| Formula | Space group | Functional | Result | experimental value |
|---|---|---|---|---|
| wadsleyite (dimagnesium silicate) | Imma, #74 | an optimally tuned hybrid | computed electronic band gap 8.48 eV | Mg2SiO4 (forsterite, Pnma): band gap 8.8 eV |
| Mn7GeN2 | Fm-3m, #225 | r2SCAN+rVV10 | density ρ 6.47 g/cc; energy relative to the most stable decomposition products 51 meV per atom; cohesive energy per atom 4.13 eV atom⁻¹; DOS at EF 0.61 per eV per atom | - |